Computed values

Task: estimate the PBEsol result for Rb2PdF2Br2 (Pmm2, #25).
Answer: θ_D from elastic constants 151.1 K

Task: estimate the SOGGA11 result for SrBe2P2 (I4/mmm).
Answer: θ_D from elastic constants 433.0 K

Task: estimate the r²SCAN result for RbAuS (Cmcm).
Answer: θ_D from elastic constants 125.3 K

Task: estimate the PBEsol result for the rubidium lanthanum bismuth selenide Rb2LaBiSe4 (P2/m, #10).
Answer: θ_D from elastic constants 197.5 K

Q: What does PBEsol give for Ta4CN3 (Cmm2, #35)?
A: The θ_D from elastic constants is 587.3 K.

Q: What does PBEsol give for the sodium gallium tin sulfide NaGaSnS4 (I-4, #82)?
A: The θ_D from elastic constants is 200.2 K.

Q: What does PBEsol give for the actinium zinc vanadium nitride AcZn2VN4 (I-42m, #121)?
A: The θ_D from elastic constants is 374.5 K.

Task: estimate the N12 result for the beryllium osmium germanide BeOsGe (I4mm, #107).
Answer: θ_D from elastic constants 533.6 K

Q: What does PET-OMat-S+D3(BJ) (machine-learned potential) give for the gallium indium nitride GaIn4N5 (Imm2, #44)?
A: The θ_D from elastic constants is 413.4 K.

Q: What does MACE-MPA-0 (machine-learned potential) give for Ca2ZnPAs (Cmc21, #36)?
A: The θ_D from elastic constants is 331.6 K.

Task: estimate the MACE-MPA-0 (machine-learned potential) result for MgAs2O4 (C2/m, #12).
Answer: θ_D from elastic constants 323.0 K

Task: estimate the HSE06 result for the Hf-Ir-Pt-Au compound HfIrPtAu (Pmmm, #47).
Answer: θ_D from elastic constants 313.7 K

Task: estimate the PBEsol result for Zr2NbTiSi4 (Pm).
Answer: θ_D from elastic constants 556.1 K

Q: What does r²SCAN give for the Ru-Ni-Ga compound Ru2NiGa (P4/mmm, #123)?
A: The θ_D from elastic constants is 468.6 K.

Q: What does r²SCAN give for TiSe (titanium monoselenide) (P-6m2, #187)?
A: The θ_D from elastic constants is 479.4 K.

Q: What does PBEsol give for Ga5AsSb4 (R3m, #160)?
A: The θ_D from elastic constants is 263.6 K.

Q: What does r²SCAN give for In3NP2 (Imm2, #44)?
A: The θ_D from elastic constants is 320.9 K.

Task: estimate the PBEsol result for MgHg2ZnTe4 (P-4m2).
Answer: θ_D from elastic constants 160.1 K

Q: What does PBEsol give for the scandium hafnium phosphide Sc2HfP2 (Immm, #71)?
A: The θ_D from elastic constants is 341.8 K.

Q: What does PBEsol give for chalcopyrite lithium thioindate (I-42d, #122)?
A: The θ_D from elastic constants is 256.0 K.

Task: estimate the optB88-vdW result for Ag2SI4 (I4/m).
Answer: θ_D from elastic constants 125.8 K

Task: estimate the SG4 result for the barium lutetium copper selenide BaLuCuSe3 (Cmcm, #63).
Answer: θ_D from elastic constants 235.7 K

Task: estimate the HISS result for the Hf-In-Sn compound HfIn2Sn (I-4m2, #119).
Answer: θ_D from elastic constants 228.8 K

Task: estimate the PBEsol result for SnZn3TeSe3 (Pm, #6).
Answer: θ_D from elastic constants 162.3 K

Task: estimate the PBEsol result for Ag2HgPbSe2Te2 (Fmm2, #42).
Answer: θ_D from elastic constants 130.7 K

Q: What does PBEsol give for CaZn2TeO6 (R3, #146)?
A: The θ_D from elastic constants is 448.5 K.

Q: What does PBEsol give for the yttrium lutetium vanadium oxide YLuV2O8 (I-4, #82)?
A: The θ_D from elastic constants is 475.9 K.

Q: What does PBEsol give for the Ti-Rh-Cu compound TiRhCu2 (P4/mmm, #123)?
A: The θ_D from elastic constants is 348.4 K.

Task: estimate the PET-MAD-S 1.6 (machine-learned potential) result for Sr2PbSiCl2 (C2/c, #15).
Answer: θ_D from elastic constants 175.7 K

Q: What does r²SCAN give for the Y-Cu-Sn compound Y2Cu2Sn (Cmmm, #65)?
A: The θ_D from elastic constants is 268.9 K.

Q: What does PET-OMat-S (machine-learned potential) give for Pb2Sn2SeSTe2 (P2/m, #10)?
A: The θ_D from elastic constants is 188.1 K.

Q: What does PBEsol give for the Nb-Rh-Co compound NbRhCo2 (P4/mmm, #123)?
A: The θ_D from elastic constants is 540.9 K.